First-principles data

Cd31Be8NbTe40 (P1) by r2SCAN+rVV10 -> density 5.74 g/cm³, energy above competing phases 41 meV/atom, cohesive energy 2.71 eV/atom
Cu3SbS4 (No. 215) by DFT (r2SCAN) -> shear modulus 27 GPa, Young's modulus 73 GPa